Compound & Case & Theory & Remark & Average bond length for the stretching mode [Å] \\
\hline
α-cristobalite SiO2(101) with 4.9 single silanols per nm² & band of the Si-O stretch of O bonded to Si and Ta (mixed with the Ta-O stretch of O bonded to Si and Ta; one mode per cell) at the reacting site after the step Ta-O-H* + HfCl4 → Ta-O-HfCl3* + HCl (earlier: TaCl5 binds at O-H and loses Cl as HCl, then H2O replaces the grafted group's Cl with OH, releasing HCl (four times)), 1.6 nm² cell & GGA-PBEsol & the product may have lower forms & 1.626 \\